Simulation summary

Formula  Symmetry  Method  Result
Ba$_{4}$CaLa$_{3}$Te$_{8}$  #166  r²SCAN+rVV10  ε$_{2}$^inter(0.5 eV) 4.2; ε$_{2}$^inter(0.75 eV) 1.4; ε$_{2}$^inter(1 eV) 0.67; ε$_{2}$^inter(1.25 eV) 1.1; ε$_{2}$^inter(1.5 eV) 1.6; ε$_{2}$^inter(2 eV) 0.78
BaMo$_{2}$(P$_{2}$O$_{7}$)$_{2}$  #15  r²SCAN+U  per-atom electron population of the occupied O(2p) states 5.0; O 2p-band center vs. VBM (occupied states) -4.42 eV